Calculations on BaPbCdO₂Br₂ (space group #8) with SevenNet-l3i5 (machine-learned potential) (remark: without LO-TO splitting) yield a highest zone-center phonon of 476 cm⁻¹.
Calculations on Mg₄ZnO₅ (space group #139) (at a pressure of 3 GPa) with r²SCAN yield a volume of 9.2 Å³ per atom.
With MACE-MPA-0 (machine-learned potential), we obtain for InAl2BP4 (space group P3m1) a formation energy of -0.20 eV per atom.
Calculations on SrAl₂S₂Se₂ (space group #66) with r2SCAN+D4 yield a hole mass (harmonic mean over directions) of 0.777 m_e.
Calculations on BaMgCu₂Al₂ (space group #164) with HISS+SOC yield a density of states within about 0.2 eV of the Fermi level of 0.354 states/eV per atom.
Calculations on NbWO4 (space group Cmmm) with MS2 yield a density of states within about 0.2 eV of the Fermi level of 0.493 states/eV per atom.
With r²SCAN, we obtain for AlB₂N₃ (space group #156) (remark: without LO-TO splitting) a highest zone-center phonon of 1176 cm⁻¹.
With r²SCAN, we obtain for Cu₂ZnZrSe₄ (space group #121) (applied [001]–[100] shear of +1.5%) an energy relative to the unstrained cell of 0.281 meV/atom and a shear stress of 0.249 GPa.
Calculations on Ti₂Au₂Cu₂InAl (space group #115) with GGA-PBEsol yield a formation energy of -0.31 eV per atom.
Calculations on HfCo₂ZnGe₂ (space group #164) with MACE-MPA-0 (machine-learned potential) yield a volume of 14.4 Å³ per atom.
With AM05, we obtain for In₃BP₄ (space group #160) a density of states within about 0.2 eV of the Fermi level of 0.033 states/eV per atom.
Calculations on Ca₄MgTe₃S₂ (space group #44) with HISS (remark: doubtful: the cell and its end members may not have kept one structure) yield an energy of mixing from Ca4MgS5 and Ca4MgTe5 in the Immm structure of 62.52 meV/atom.
With GGA-PBEsol, we obtain for RbIr₂As₂ (space group #139) a volume of 22.1 Å³ per atom.
Calculations on InGa₃P₃Sb (space group #156) with MS1 yield a computed band gap of 0.00 eV.
With r²SCAN, we obtain for CdAlSiN₃ (space group #4) (remark: without LO-TO splitting) a highest zone-center phonon of 910 cm⁻¹.
With PBEsol+DMFT, we obtain for Y₂Mn₂FeCoGe₄ (space group #21) a computed band gap of 0.00 eV.